{"formula": "NbMnO4", "sg": "#119", "xc": "PET-OMat-S (machine-learned potential)", "remark": "doubtful: it relaxed to a cell whose proportions differ from the given one's by over 8%", "elastic stiffness coefficient c44 [GPa]": 28.32, "Poisson's ratio (Voigt–Reuss–Hill average)": 0.363, "vL (polycrystal) [km s⁻¹]": 6.899, "transverse elastic wave velocity in the polycrystal [km s⁻¹]": 3.203, "ΘD (elastic) [K]": 457.0}
{"formula": "Sc5YN6", "sg": "#12", "xc": "LDA", "unit-cell parameter a [Å]": 10.55, "b-axis lattice constant [Å]": 3.180, "c lattice constant [Å]": 9.007, "mass per unit volume [g cm⁻³]": 4.831, "⟨dNN⟩ [Å]": 2.203, "∠(a, c) of the conventional cell [°]": 115.2}
{"formula": "half-Heusler MgNiBi", "sg": "F-43m", "xc": "r2SCAN", "remark": "doubtful: it includes the strain energy of another functional's geometry", "E_f [eV per atom]": -0.2}
{"formula": "Pd6GeSi2", "sg": "#143", "xc": "revPBE", "mean density of states in a window of roughly ±0.4 eV centred on EF [states/eV per atom]": 0.225}